At the r2SCAN+rVV10 with HSE06 band edges level, O-site F in laurionite-type BaOHI (in the growth that favours it most) shows a formation energy with the Fermi level at midgap of 2.49 eV.
According to r2SCAN+rVV10 with HSE06 band edges, a Rb self-interstitial in NaCl-type RbH (in equilibrium with the phases into which the crystal would decompose) has a formation energy with the Fermi level at midgap of 1.24 eV.